Task: estimate the PBEsol result for CdCr2SiO6 (P-3m1).
Answer: density of states within about 0.2 eV of the Fermi level 0.426 states/eV per atom, spin polarisation near the Fermi level -16.05 % and largest spin moment on one atom 1.890 μB

Task: estimate the LDA result for CoAuCu2Sn4 (P2/m, monoclinic) (-1% biaxial strain in the (001) plane).
Answer: density of states within about 0.2 eV of the Fermi level 0.501 states/eV per atom

Q: What does LDA give for TaMoS4 (P-6m2, hexagonal)?
A: The density of states within about 0.2 eV of the Fermi level is 0.397 states/eV per atom.

Task: estimate the r2SCAN+rVV10 result for AgZn (R-3m, rhombohedral).
Answer: density of states within about 0.2 eV of the Fermi level 0.255 states/eV per atom and mean Fermi velocity 13.19 10⁵ m/s